HSE06@PBE gives NaNbO2 [P6_3/mmc] a theoretical minimum direct band gap of 2.539 eV.
DFT (PBEsol) gives Ca4AsBiO [I4mm] (same cell size and shape as Ca4AsSbO) a theoretical minimum direct band gap of 1.154 eV.